Q: What does r2SCAN give for an O atom (bonded to 2 In, 1 Ga and 1 Zn; 3.58 Å from the defect) at interstitial H (charge -1; as a hydroxyl; nearest metals Ga at 2.4 Å, Zn at 2.6 Å, In at 2.8 Å, Zn at 3.3 Å and Zn at 3.4 Å) in amorphous InGaZnO4 of low density (4.75 g/cm³) (remark: such values missed their lab check; a learned potential made the glass; metals trap two of the electrons, and in HSE06 such forms are almost never as stable as charge +1; includes a lasting rearrangement of the glass; the sign means little, as η is near 1)?
A: The electric quadrupole coupling constant C_Q of the O-17 nucleus is -2.23 MHz and the asymmetry parameter η of the electric field gradient tensor is 0.95.